DFT results

an adlayer of CH3C on Al/Ir-terminated IrAl(110), 1.02 nm² cell
functional: rev-vdW-DF2
work function at a coverage of 1.0 per nm²: 4.68 eV
mean net charge per adsorbate from Bader analysis, coverage 1.0 per nm²: -0.32 e
work function at a coverage of 2.0 per nm²: 4.21 eV
mean net charge per adsorbate from Bader analysis, coverage 2.0 per nm²: -0.34 e
work function at a coverage of 2.9 per nm²: 3.82 eV
mean net charge per adsorbate from Bader analysis, coverage 2.9 per nm²: -0.34 e

N_O in amorphous In-Ga-Zn-O (In:Ga:Zn = 3:1:1), average over sites
functional: r2SCAN
remark: a learned potential made the glass; not checked against measurements, and a related check on crystals missed
(+/-) CTL above the VBM: 0.81 eV

α-quartz silica, Au-for-Si substitution (Au_Si), charge -1, atom: Au with 4 O at 1.94 to 1.96 Å, part of the defect
functional: r2SCAN ΔSCF
remark: such values missed their lab check, which had only other elements; the frozen core may make Au's shifts too large
Au 4f XPS chemical shift vs. Au on the Si site (q = -3): 5.44 eV
initial-state term of ΔE_B(Au 4f) (reference: Au on the Si site, defect charge -3): 5.70 eV
core-hole screening contribution to the Au 4f binding-energy shift with respect to substitutional Au_Si with charge -3: -0.26 eV

amorphous Ga-Zn oxide (Ga:Zn = 1:2), Zn atom (bonded to 4 O; 3.60 Å from the defect) at interstitial H (charge -1; as a hydroxyl; nearest metals Zn at 2.5 Å, Zn at 2.7 Å, Zn at 2.8 Å, Ga at 2.9 Å and Ga at 3.0 Å)
functional: r2SCAN
remark: not checked against measurements; a learned potential made the glass; it may ionize in a larger cell; metals trap two of the electrons, and in HSE06 such forms are almost never as stable as charge +1; without the cell's charged background, about 0.2 eV higher per unit of positive charge; with the core hole its sign may differ
ΔE_B(Zn 1s, initial state) with respect to the pristine-film Zn average: 0.01 eV
initial-state zinc 1s core-electron binding energy minus that of the same atom without the defect: -0.32 eV